Calculated properties

formula	symmetry	system	measured	functional	result
half-Heusler ScPtSb	F-43m	-	-	time-dependent r²SCAN	position of the main maximum of −Im(1/ε) in TD-DFT 17.2 eV
Fe2O3	Pnnm	-	Fe2O3 (α, corundum, R-3c): ordered moment = 5 μB (for Fe); Fe2O3 (γ): saturation magnetisation = 0.478 T (298 K)	r²SCAN+U	maximum local magnetic moment 3.76 Bohr magnetons; saturation magnetic polarisation J_s 0.00 T; energy of the lowest non-ferromagnetic order relative to the ferromagnetic state -288 meV per magnetic atom
CsKCoO3	#11	-	-	r²SCAN+U	E_form -1.39 eV per atom
C3H3S2Br	Cmcm	-	-	r²SCAN+D4	E_form 0.02 eV per atom
KYF4	#141	-	-	GGA-PBE	net magnetic moment μ 0.00 μB per atom
FePtOsO6	#149	-	-	r²SCAN+U	E_form -1.11 eV per atom
Ca4NiPt4Ag	Pmmm	no spin	-	r²SCAN	calculated density 8.84 g/cm^3; cohesive energy 4.64 eV per atom; DOS at E_F 0.36 per eV per atom
Zr5Nb7N3	#123	-	-	r²SCAN	calculated density 7.78 g/cm^3; energy relative to competing phases 55 meV atom⁻¹; cohesive energy 6.61 eV per atom; DOS at E_F 0.99 per eV per atom
Li2VCl4	#74	-	-	r²SCAN+rVV10	maximum local magnetic moment 2.45 Bohr magnetons; saturation magnetic polarisation J_s 0.00 T; energy of the lowest non-ferromagnetic order relative to the ferromagnetic state -19 meV per magnetic atom
BiTaO4	#88	-	-	HSE06	E_form -2.18 eV per atom
Li4SnS4	#137	-	-	a learned potential, which relaxed it where DFT didn't	MLFF-relaxed volume 20.20 Å3/atom; MLFF formation energy at the MLFF-optimized geometry -1.227 eV per atom; energy above the convex hull after relaxation with a machine-learned potential alone 23 meV atom⁻¹
Hg3MnSe4	P-43m	-	-	r²SCAN	E_form -0.42 eV per atom
ZrCr2H2	I-4	-	-	GGA-PBE	modulus of rigidity 59 GPa; elastic modulus 152 GPa
Sr2AsBr	R-3m	-	-	G0W0 with spin-orbit coupling	theoretical band gap 2.50 eV
BaSe3	#113	-	density = 5.52 g/cm³ (BaS3 type, X-ray powder diffraction)	r²SCAN+rVV10	calculated density 5.52 g/cm^3; energy relative to competing phases -43 meV atom⁻¹; cohesive energy 3.85 eV per atom
PbO	P-43m	-	-	r²SCAN+rVV10	net magnetic moment μ 0.00 μB per atom
Li2AgI3	P-3m1	-	-	optB86b-vdW	V/N 27.1 Å3/atom
BaRh3PbBi2	#166	-	-	r²SCAN	V/N 24.8 Å3/atom
Heusler LiAg2In	-	-	-	r²SCAN	calculated density 7.90 g/cm^3; energy relative to competing phases -16 meV atom⁻¹; cohesive energy 2.64 eV per atom; DOS at E_F 0.27 per eV per atom
Cs2InSbI6	#225	-	-	HSE06	theoretical band gap 0.14 eV
corundum-type Tl2O3	-	no spin	Tl2O3 (Ia-3): cohesive energy = 3.12 eV per atom (heats of formation); Tl2O3 (avicennite, Ia-3): density = 10.353 g/cm³ (X-ray density from cell volume, diffraction)	GGA-PBE	calculated density 10.08 g/cm^3; cohesive energy 3.28 eV per atom; DOS at E_F 0.09 per eV per atom
CoF3	Cmmm	-	CoF3 (hexagonal, R-3c): density = 3.88 g/cm³	HSE06	theoretical E_g^dir 3.74 eV; calculated density 3.50 g/cm^3
CsNaPtP2	#63	-	-	r²SCAN+rVV10	theoretical band gap 0.56 eV
RbScCr2O8	#12	-	-	r²SCAN	calculated density 2.94 g/cm^3; energy relative to competing phases -70 meV atom⁻¹; cohesive energy 5.25 eV per atom